Computed values

- La<sub>2</sub>Zn<sub>2</sub>O<sub>5</sub> (Pnma): the study of doping limits (r2SCAN, against HSE06's band edges) n-type Fermi-level pinning position below the conduction band edge 1.06 eV, p-type Fermi-level pinning energy above the valence-band maximum 0.06 eV
- stannite Cu<sub>2</sub>CdSiTe<sub>4</sub>: the study of doping limits (r2SCAN+rVV10, against HSE06's band edges) n-type Fermi-level pinning position below the conduction band edge 0.765 eV, p-type Fermi-level pinning energy above the valence-band maximum -0.08 eV
- CdZnTeSe (R3m): the study of doping limits (r2SCAN+rVV10, against HSE06's band edges) n-type Fermi-level pinning position below the conduction band edge -0.43 eV, p-type Fermi-level pinning energy above the valence-band maximum -0.63 eV
- Cd<sub>2</sub>ZnSe<sub>2</sub>S (Cmc2<sub>1</sub>): the study of doping limits (r2SCAN, against HSE06's band edges) n-type Fermi-level pinning position below the conduction band edge -0.64 eV, p-type Fermi-level pinning energy above the valence-band maximum -0.29 eV
- HgZnSn<sub>2</sub>As<sub>4</sub> (I-4): the study of doping limits (r2SCAN+rVV10, against HSE06's band edges) n-type Fermi-level pinning position below the conduction band edge -0.66 eV, p-type Fermi-level pinning energy above the valence-band maximum 0.12 eV
- Mg4HgS5 (R3m): the study of doping limits (r2SCAN, against HSE06's band edges) n-type Fermi-level pinning position below the conduction band edge 0.154 eV
- Bi<sub>3</sub>ScO<sub>6</sub> (R-3): the study of doping limits (r2SCAN, against HSE06's band edges) n-type Fermi-level pinning position below the conduction band edge 1.37 eV
- ordered Hg<sub>0.2</sub>Cd<sub>0.8</sub>S (R3m): the study of doping limits (r2SCAN+rVV10, against HSE06's band edges) n-type Fermi-level pinning position below the conduction band edge -0.40 eV, p-type Fermi-level pinning energy above the valence-band maximum 0.14 eV